{"compound": "(0001) surface of β-Si₃N₄ bearing 6.0 NH₂ and 6.0 NH per square nanometer", "system": "band of the symmetric N-H stretch of weakly hydrogen-bonded NH2 bonded to Si (5 modes per cell) at the reacting site before the step N-MoF5* + N2H4 → N-MoF4(NHNH2)* + HF (earlier: MoF6 binds at N-H and loses F as HF; one surface proton had also moved), 1.5 nm² per periodic cell", "method": "rev-vdW-DF2", "mean length of the stretching bonds [Å]": 1.022}
{"compound": "gas-phase dissociative ionization e⁻ + Mg(NHMe)(NEtMe) → Mg(NEtMe) + NHMe⁺ (rearranged) + 2 e⁻", "method": "B2GP-PLYP-D3(BJ)//ωB97X-D3(BJ)", "remark": "not checked against measurements", "thermochemical threshold energy at 0 K [eV]": 9.12}